Simulation summary

Crystal; System; Theory; Remark; Orders of magnitude in uptake-rate ratio, oxidized TiN over SiO2, at 150 °C
TiN(111), with a full layer of O in the places of the next N, and H on one O in three versus amorphous SiO2 with 4.1 OH per nm²; "initial uptake of tricarbonyl(trimethylenemethane)ruthenium after the inhibitor (dimethylamino)trimethylsilane (100 Pa; a layer with a one-molecule gap in each cell wherever it stays), precursor at 10 Pa"; transition-state theory on r2SCAN+rVV10 (no better than guessing on published processes); "this method missed its lab check on sticking probabilities; first steps on ideal surfaces, not a film's selectivity; one patch of a glass that a learned potential made; the reference surface relaxed to a lower form; the slab has a lower form; this approach missed its lab check on selectivity; uptake on SiO2 is rough; uptake on oxidised TiN is rough"; 2.9